{"compound": "Cr2CoGe", "space_group": "F-43m", "method": "PBEsol+DMFT", "largest long-lived d-shell local moment in the paramagnetic state [μB]": 1.052, "largest unscreened (instantaneous) d-shell local moment [μB]": 2.171, "quasiparticle mass renormalisation": 1.872}
{"compound": "Hf2TiCrN4", "space_group": "Pmm2", "system": "+0.8% biaxial strain in the (100) plane", "method": "LDA", "density of states within about 0.2 eV of the Fermi energy [states/eV per atom]": 0.394, "DOS spin polarization near E_F [%]": -0.87, "highest spin moment of any atom [μB]": 1.809}
{"compound": "TaNb2Se6H3", "space_group": "Cm", "system": "Cm order with 67% unlike pairs", "method": "r²SCAN+D3(BJ)", "mean atomic volume [Å³/atom]": 16.8}
{"compound": "ordered Ga0.8Al0.2P", "space_group": "I-4m2", "system": "at 6 GPa", "method": "DD-r²SCANH", "computed bandgap energy [eV]": 2.23}
{"compound": "Sc3AsSeS", "space_group": "Imm2", "system": "-1.5% biaxial strain in the (001) plane", "method": "WC+SOC", "density of states within about 0.2 eV of the Fermi energy [states/eV per atom]": 0.454}
{"compound": "C5FeO5", "space_group": "C2/c", "system": "at 3 GPa", "method": "LDA", "computed direct gap E_g,dir [eV]": 3.457}
{"compound": "OsSe2Br12", "space_group": "C2/m", "method": "r²SCAN+rVV10", "mean atomic volume [Å³/atom]": 30.5}
{"compound": "copper(II) chloride (CuCl2)", "system": "atomically thin sheet, -2.4% uniaxial strain in its plane, at right angles to a shortest lattice vector", "method": "GGA-PBEsol", "VBM depth below vacuum [eV]": 6.43}
{"compound": "Hf2FePtSb2", "space_group": "I-42d", "system": "+2.4% biaxial strain in the (001) plane", "method": "r²SCAN", "mean atomic volume [Å³/atom]": 20.5}
{"compound": "PtRu5Al6", "space_group": "Cmmm", "method": "GGA-PBEsol", "mean atomic volume [Å³/atom]": 13.3}
{"compound": "nitrogen (N)", "space_group": "P63/mmc", "system": "at 0.5 GPa", "method": "LDA", "remark": "doubtful", "direction-averaged hole mass m_h (harmonic mean) [m₀]": 2.439}
{"compound": "ZrNi7", "space_group": "P-6m2", "method": "EAM (force field)", "isotropic shear modulus μ (Hill approximation) [GPa]": 61.44, "Hill Young's modulus E_H [GPa]": 163.3, "elastic stiffness coefficient c11 [GPa]": 264.9, "elastic stiffness coefficient c12 [GPa]": 132.8, "elastic stiffness coefficient c13 [GPa]": 91.98, "elastic stiffness coefficient c33 [GPa]": 272.1}